| Crystal | Space group | Method | Calculated minimum vertical band gap [eV] | Harmonic mean of the directional hole effective masses [m0] |
|---|---|---|---|---|
| RbSbTe2 | R3m | HSE06 | 1.715 | 0.952 |